Computed values

Task: estimate the r2SCAN ΔSCF on r2SCAN+rVV10 geometries result for a surface Ir atom (bonded to 9 Ir, and to Br of the adsorbate; 0.1 Å above the adsorbate-free surface's top heavy atom; one of 3 alike) beside intact adsorbed SiBr4 on bare (111)-oriented iridium surface (areal coverage of 0.98 per square nanometer) (remark: its lab check passed, but had no case like this; at best metastable, as a reacted form is lower).
Answer: BE(Ir 4f7/2) relative to the Fermi edge with single-line experimental calibration 60.61 eV, Ir 4f7/2 core-level shift with respect to the substrate line -0.20 eV, initial-state component of the Ir 4f7/2 binding energy shift with respect to the substrate line -0.29 eV and final-state contribution to the Ir 4f7/2 core-level shift relative to the substrate peak 0.09 eV